First-principles data

With r²SCAN, we obtain for an O atom (bonded to 1 In, 1 Ga and 1 Zn; 2.44 Å from the defect) at an O vacancy holding one H (charge -1; as H on metal; the missing O was bonded to 1 Ga and 2 Zn; nearest metals Ga at 1.6 Å, Zn at 2.4 Å, Zn at 2.8 Å, Zn at 3.3 Å and Ga at 3.3 Å) in underdense amorphous InGaZnO4 of density 5.53 g/cm³ (remark: such values missed their lab check; a learned potential made the glass; metals trap two of the electrons, and in HSE06 such forms are almost never as stable as charge +1) a ¹⁷O quadrupole coupling constant (C_Q) of 4.34 MHz and an EFG asymmetry parameter η of 0.63.